{"formula": "PbCd2Ni6Te3O18", "sg": "No. 176", "xc": "HSE06", "calculated minimum direct band gap [eV]": 3.59, "calculated SOC-corrected band gap [eV]": 3.52}
{"formula": "Ti8Pt3Ag", "sg": "P4/mmm", "xc": "r²SCAN", "electric field gradient V_zz at Ag [×10²¹ V/m²]": -8.11, "electric field gradient asymmetry η at the silver nucleus": 0.00}
{"formula": "Mn7Sb10O18Br8", "sg": "P-1", "xc": "r2SCAN+U+rVV10", "effective mass of electrons at an angle of 4° to the crystallographic b axis [mₑ]": 0.78, "electron eff. mass (14° off the (100) normal) [mₑ]": 5.7, "electron effective mass at 6° from the normal to the ab plane [mₑ]": 30}
{"formula": "In2TaNb2S6", "sg": "No. 155", "xc": "r2SCAN+rVV10", "electric field gradient V_zz at In [×10²¹ V/m²]": -3.61, "electric field gradient asymmetry η at the indium nucleus": 0.00, "unsigned quadrupole coupling constant (QCC) of In [MHz]": 67.4, "highest In NQR frequency [MHz]": 11.2, "electric field gradient V_zz at Ta [×10²¹ V/m²]": -10.9, "electric field gradient asymmetry η at the tantalum nucleus": 0.00}
{"formula": "Y3Sn5Bi2", "sg": "No. 65", "xc": "r2SCAN+rVV10", "volume-normalized absorption cross section of a small nanosphere in water (400–700 nm) [μm²/μm³]": 13, "volume-normalized absorption cross section of a small nanosphere in water (700–1350 nm) [μm²/μm³]": 3.5}
{"formula": "Ni6AlSn", "sg": "No. 123", "xc": "r²SCAN", "product of resistivity and electron mean free path along the least favourable axis [×10⁻¹⁶ Ω m²]": 35.5}
{"formula": "Rb2MnSc2S6", "sg": "No. 12", "xc": "r²SCAN", "average volume per atom [A^3/atom]": 25}
{"formula": "Zr5Ga2Si2", "sg": "No. 64", "xc": "r²SCAN", "average Bader charge of Zr [e]": 1.28, "average Bader charge of Ga [e]": -1.48, "average Bader charge of Si [e]": -1.71}
{"formula": "Sc5Pd4Al", "sg": "P4/mmm", "xc": "r²SCAN", "per-atom electron population of the occupied Sc(3d) states": 1.8, "DOS-weighted average of E − E_F over occupied Sc 3d states [eV]": -2.29, "per-atom electron population of the occupied Pd(4d) states": 9.3, "DOS-weighted average of E − E_F over occupied Pd 4d states [eV]": -3.68, "per-atom electron population of the occupied Al(3p) states": 2.5, "DOS-weighted average of E − E_F over occupied Al 3p states [eV]": -2.43}
{"formula": "Ba2YTaO6", "sg": "No. 12", "xc": "r²SCAN", "per-atom electron population of the occupied Ba(5p) states": 5.9, "mean energy of the filled barium 5p states measured from the valence band edge [eV]": -10.63, "per-atom electron population of the occupied Y(4d) states": 1.3, "mean energy of the filled yttrium 4d states measured from the valence band edge [eV]": -2.32, "per-atom electron population of the occupied Ta(5d) states": 2.4, "mean energy of the filled tantalum 5d states measured from the valence band edge [eV]": -3.10}
{"formula": "Ca3CrN4", "sg": "Pbca", "xc": "r2SCAN shifted to the HSE06 gap", "long-wavelength limit of the optical refractive index n_∞": 2.45, "high-frequency dielectric constant": 5.99, "refractive index at a wavelength of 589 nm": 2.67, "long-wavelength refractive-index anisotropy": 0.065, "birefringence at 589 nm": 0.080, "absorption threshold for vertical transitions at α = 1 μm⁻¹ [eV]": 2.79}
{"formula": "ordered Sc2PSe0.5S0.5", "sg": "No. 119", "xc": "r²SCAN", "spectral width of the indefinite-permittivity range [eV]": 0.00, "mean imaginary dielectric constant ε₂ due to interband transitions at wavelengths of 800 to 2500 nm": 7.4}
{"formula": "La2Pt3InSn4", "sg": "No. 115", "xc": "r²SCAN", "unscreened intraband plasma energy [eV]": 4.27, "minimum unscreened plasma energy over polarizations [eV]": 2.84, "lowest plasmon energy ħω_pl [eV]": 13.03, "absorptance averaged over the solar spectrum in the opaque limit [%]": 45, "fraction of daylight transmitted by a 10-nm-thick film [%]": 24, "spectral width of the indefinite-permittivity range [eV]": 0.00}
{"formula": "LiGdPtSn", "sg": "No. 216", "xc": "r²SCAN", "average volume per atom [A^3/atom]": 19}
{"formula": "La2CuAu2", "sg": "No. 12", "xc": "r²SCAN", "modulus of rigidity (G) [GPa]": 13.3, "Young's modulus (Y) [GPa]": 37.4, "negative ratio of transverse to axial strain": 0.40, "ρ_calc [g/cm³]": 9.88, "bulk modulus [GPa]": 60.6, "universal anisotropy factor A_U": 1.1}
{"formula": "Dy2HgO4", "sg": "No. 12", "xc": "r2SCAN shifted to the HSE06 gap", "index of refraction for b-polarized light (589 nm)": 2.05, "n (λ = 589 nm, E at 55° to a)": 2.08, "refractive index (589 nm, 23° from c)": 2.21}